- hydroxylated α-Al<sub>2</sub>O<sub>3</sub>(0001) termination with 15.3 μ-OH/nm², adsorbed product of the step O-H* + SiH2I2 → O-SiH2I* + HI, coverage 0.73 per nm²: r2SCAN on r2SCAN+rVV10 geometries (remark: the product may have lower forms) ΔE<sub>vac</sub> relative to the adsorbate-free surface 0.81 eV
- α-cristobalite SiO2(101) with 2.4 OSiMe3 and 2.4 OH per nm², reacted hexafluorobutadiene (turned into C5H3F6 (with CH3 from the slab, on Si)), coverage 0.61 per nm²: r2SCAN on r2SCAN+rVV10 geometries (remark: one of several forms of this termination; other products may be lower) ΔE<sub>vac</sub> relative to the adsorbate-free surface 0.34 eV
- clean Si(100)-p(2×2) surface with asymmetric dimers, reacted InMe3 (split into CH3In (on Si) and 2 × CH3 (on Si)), coverage 0.85 per nm²: r2SCAN on r2SCAN+rVV10 geometries (remark: other products may be lower) ΔE<sub>vac</sub> relative to the adsorbate-free surface -0.82 eV
- clean β-Ga<sub>2</sub>O<sub>3</sub>(010) slab, adsorbed product of the step MoO2Cl2 → MoO2Cl* + Cl*, coverage 0.73 per nm²: r2SCAN on r2SCAN+rVV10 geometries (remark: the surface is metastable, as it has a lower form; the product may have lower forms) ΔE<sub>vac</sub> relative to the adsorbate-free surface 0.15 eV
- (NH<sub>2</sub> + H)/AlN(10-10) (one Al-NH<sub>2</sub> bond per top Al, one N-H bond per top N), adsorbed product of the step N-H* + N-Hf(NH2)3* → (N)2Hf(NH2)2* + NH3 (earlier: HfCl4 binds at N-H and loses Cl as HCl, then NH3 replaces the grafted group's Cl with NH2, releasing HCl (three times)), coverage 1.08 per nm²: r2SCAN on r2SCAN+rVV10 geometries (remark: the product may have lower forms) ΔE<sub>vac</sub> relative to the adsorbate-free surface -0.28 eV
- a-HfO<sub>2</sub> with OH coverage of 6.7 nm⁻², reacted SiCl4 (split into Cl3Si (on O) and Cl (on Hf)), coverage 0.84 per nm²: r2SCAN on r2SCAN+rVV10 geometries (remark: one small patch, and a learned potential made the glass; other products may be lower) ΔE<sub>vac</sub> relative to the adsorbate-free surface 0.28 eV
- bare (101) surface of anatase TiO<sub>2</sub>, adsorbed product of the step SiMe3(NMe2) → SiMe3* + NMe2*, coverage 0.86 per nm²: r2SCAN on r2SCAN+rVV10 geometries (remark: the product may have lower forms) ΔE<sub>vac</sub> relative to the adsorbate-free surface -0.87 eV
- a-InGaZnO<sub>4</sub> with OH coverage of 6.9 nm⁻², intact adsorbed InCl3, coverage 0.86 per nm²: r2SCAN on r2SCAN+rVV10 geometries (remark: one small patch, and a learned potential made the glass; the surface is metastable, as it has a lower form; partly dissociated, with a bond stretched by over 18%; a bond of the surface opens) ΔE<sub>vac</sub> relative to the adsorbate-free surface 0.66 eV
- bare (10-10) face of GaN, adsorbed product of the step HfCl4 → HfCl3* + Cl*, coverage 1.01 per nm²: r2SCAN on r2SCAN+rVV10 geometries (remark: the product may have lower forms) ΔE<sub>vac</sub> relative to the adsorbate-free surface 0.62 eV
- NH<sub>2</sub>- and NH-covered beta-phase Si<sub>3</sub>N<sub>4</sub>(0001) (6.0 and 6.0 per nm², respectively), adsorbed product of the step N-H* + Sn(NMe2)4 → N-Sn(NMe2)3* + HNMe2, coverage 0.67 per nm²: r2SCAN on r2SCAN+rVV10 geometries (remark: the product may have lower forms) ΔE<sub>vac</sub> relative to the adsorbate-free surface 0.03 eV
- fluorinated MgO(111), with 13.1 bridging F per nm², adsorbed atomic O, coverage 1.09 per nm²: r2SCAN on r2SCAN+rVV10 geometries (remark: a bond of the surface opens) ΔE<sub>vac</sub> relative to the adsorbate-free surface 0.00 eV
- zinc-blende ZnS(110), with one H2S for each top Zn, a third of them split into SH and H, adsorbed product of the step S-H* + MoO2Cl2 → S-MoO2Cl* + HCl, coverage 0.82 per nm²: r2SCAN on r2SCAN+rVV10 geometries (remark: the surface is metastable, as it has a lower form; the product may have lower forms) ΔE<sub>vac</sub> relative to the adsorbate-free surface 0.69 eV
- Si<sub>0.5</sub>Ge<sub>0.5</sub>(100)-2×1 with 1 ML of H (one on every dimer atom), reacted O3 (split into O (on Si) and O2 (on Ge and Si)), coverage 0.82 per nm²: r2SCAN on r2SCAN+rVV10 geometries (remark: one random arrangement of the alloy; other products may be lower) ΔE<sub>vac</sub> relative to the adsorbate-free surface 0.23 eV
- hydroxylated wurtzite ZnO(0001) (5.6 bridging OH/nm²), adsorbed product of the step O-GaEt2* + H2O → O-GaEt(OH)* + C2H6 (earlier: GaEt3 binds at O-H and loses Et as C2H6), coverage 0.92 per nm²: r2SCAN on r2SCAN+rVV10 geometries (remark: the slab has an unscreened polarization field; the product may have lower forms) ΔE<sub>vac</sub> relative to the adsorbate-free surface 0.89 eV